Calculated properties

We ran HSE06 on r2SCAN geometries on an O atom (bonded to 1 In, 1 Ga and 1 Zn; 2.86 Å from the defect) at an O vacancy holding one H (charge -1; as H on metal; the missing O was bonded to 3 In; nearest metals In at 1.9 Å, In at 1.9 Å, In at 2.0 Å, Zn at 2.9 Å and Ga at 3.5 Å) in amorphous InGaZnO4 (cooled at 3 K/ps) (remark: such values missed their lab check; a learned potential made the glass; metals trap two of the electrons, and in HSE06 such forms are almost never as stable as charge +1; includes a lasting rearrangement of the glass) and found that its ¹⁷O QCC (C_Q) is 5.20 MHz.